Calculated properties

Within GGA-PBEsol, Sc4Au3 [R-3m] (remark: without LO-TO splitting) is found to have a maximum zone-center phonon frequency (no LO-TO splitting) of 226 cm⁻¹.
Within r²SCAN, Li2CdI4 [P-42m] ((001)-plane biaxial strain: +2.4%, cell clamped out of plane) is found to have a ⟨dNN⟩ of 2.815 angstrom, a shortest bond length from I to its first coordination sphere of 2.813 angstrom and a maximum distance from I to its first-shell neighbors of 2.830 angstrom.
Within PBEsol+SOC, IrCo2Al3 [P4/mmm] is found to have a DOS near EF (about ±0.4 eV) of 0.401 states/eV per atom, a largest local spin magnetic moment μ_spin of 0.176 Bohr magnetons and a maximum magnitude of the site-projected orbital moment of 0.009 Bohr magnetons.
InSnTe [R-3m] was studied in r2SCAN+rVV10 (remark: without LO-TO splitting), where its maximum zone-center phonon frequency (no LO-TO splitting) equals 203 cm⁻¹.
Within PET-OMat-S (machine-learned potential), ZrTiC2 [P-3m1] is found to have a formation energy from the elements of -0.71 eV atom⁻¹.
Within HSE12s+SOC, Ti4AsSiN2 [P-6m2] (on the lattice of Ti4AuSiN2) is found to have a calculated band-gap energy of 0.00 eV.
LiBeAs [P63/mmc] was studied in GGA-PBEsol, where its calculated band-gap energy equals 1.28 eV.
1T-platinum(IV) sulfide [P-3m1] (P = 1.5 GPa) was studied in M06-SX, where its calculated minimum direct band gap equals 1.685 eV.
Within PET-OMat-S (machine-learned potential), Ti2CuGe [P4/mmm] (-1% isotropic strain within the (001) plane) is found to have a strain energy per atom of 1.082 meV/atom and an avg. in-plane stress (+ = tension) of -1.206 GPa.
Within HSE, AuAs [P-3m1] (remark: doubtful) is found to have a mean magnitude of the group velocity on the Fermi surface of 9.328 10⁵ m/s.
LiZrPtGa [F-43m] was studied in GW (G0W0@PBEsol), where its calculated band-gap energy equals 1.68 eV.
Cs2K2ZnP2 [R-3m] was studied in GGA-PBEsol, where its calculated minimum direct band gap equals 1.274 eV.
Within r²SCAN, Y2AlN3 [Immm] (+0.8% biaxial strain in the (010) plane) is found to have a frequency of the lowest Γ-point optical mode (negative values denote imaginary frequencies) of -291.9 cm⁻¹, a mean high-frequency relative permittivity of 7.690 and a direction-averaged n(0) of 2.773.
Within GGA-PBEsol, Cd4HgZnTe6 [P3m1] (remark: without LO-TO splitting) is found to have a maximum zone-center phonon frequency (no LO-TO splitting) of 181 cm⁻¹.
BaMgTe2 [Pnma] was studied in GGA-PBEsol, where its harmonic average of the effective mass of holes over crystal directions equals 0.453 m0, its VRH shear modulus G equals 14.26 GPa, its isotropic Young's modulus in the Voigt–Reuss–Hill (VRH) scheme equals 36.32 GPa, its highest zone-center phonon frequency of the computed cell equals 284.4 cm⁻¹, its Poisson's ratio (Voigt–Reuss–Hill average) equals 0.273 and its longitudinal sound velocity vl (polycrystalline) equals 3.061 km s⁻¹.
Within GGA-PBEsol, alpha-PbO2-type magnesium hydride (initial space group Pca2_1) is found to have a formation energy from the elements of -0.21 eV atom⁻¹. When MgH2 (P42/mnm) is measured, the formation enthalpy is -75.7 kJ/mol (298 K).
Mn2CoGa [F-43m] (+3.6% biaxial strain in the (001) plane, other dimensions held) was studied in r²SCAN (remark: without LO-TO splitting), where its maximum zone-center phonon frequency (no LO-TO splitting) equals 254 cm⁻¹.
Fe2As2O7 [C2/m] (on the lattice of Fe2P2O7) was studied in WC, where its net magnetic moment μ equals 0.73 μB per atom.
Within r²SCAN, Mg4Cu3In [P4/mmm] is found to have a DOS near EF (about ±0.2 eV) of 0.261 states/eV per atom.
CaRuZn2 [P4/mmm] was studied in HSE, where its cell volume per atom equals 17.5 Å^3/atom.
Within DFT-LDA, Y3Ir2Au [P4/mmm] is found to have a DOS near EF (about ±0.2 eV) of 0.552 states/eV per atom.
Within r²SCAN, CaY3Pt4Zn2 [C2] is found to have a density of 9.825 g/cm^3, a ⟨dNN⟩ of 2.734 angstrom, a lattice parameter along the a axis of 7.145 angstrom, a lattice constant b of 8.381 angstrom, a c of 7.148 angstrom and a conventional unit cell angle β of 105.9 deg.
Sc3Cu2 [I4/mmm] (P = 4 GPa) was studied in SOGGA11, where its cell volume per atom equals 19.2 Å^3/atom.
ScAgS2 [P-3m1] was studied in r2SCAN+rVV10, where its conduction-band effective mass equals 0.53 m0.
Zr4Fe2Ni2Bi3Sb [C2] was studied in HSE, where its calculated minimum direct band gap equals 1.431 eV.
Within r2SCAN+D3(BJ)-ATM, SrScInSnO6 [R3] (remark: doubtful) is found to have a harmonic average of the effective mass of holes over crystal directions of 2.533 m0.
Within r2SCAN+rVV10+SOC, VPd2 [Immm] is found to have a DOS near EF (about ±0.2 eV) of 0.790 states/eV per atom and a mean magnitude of the group velocity on the Fermi surface of 4.196 10⁵ m/s.
SnPbSi2O8 [P2/m] was studied in r2SCAN+rVV10, where its formation energy from the elements equals -2.05 eV atom⁻¹.
CsRb2BiF6 [R3] was studied in r²SCAN, where its cell volume per atom equals 23.3 Å^3/atom.
Ga2Al2P3Sb [Cmm2] was studied in DFT-LDA, where its cell volume per atom equals 21.8 Å^3/atom.
BaSr2CaTe4 [P2/m] was studied in rev-vdW-DF2, where its frequency of the lowest Γ-point optical mode (negative values denote imaginary frequencies) equals 46.45 cm⁻¹.
Within HLE16, c-zirconium(IV) nitride [I-43d] is found to have a calculated minimum direct band gap of 0.837 eV. In the lab, it shows a band gap of 1.6 eV (cubic (c-Zr3N4)).